First-principles data

In2AgPSe2 (No. 119) was studied in PET-OMat-S (machine-learned potential), where its compression modulus equals 48 GPa.
Y2Sc2Si2N (I4/mmm) was studied in PBEsol, where its compression modulus equals 103 GPa.
Within PET-OMat-S (machine-learned potential), Ga7NAs6 (No. 160) is found to have a compression modulus of 62 GPa.
Within PBEsol, Au3Nb2Ta (No. 123) is found to have a compression modulus of 207 GPa.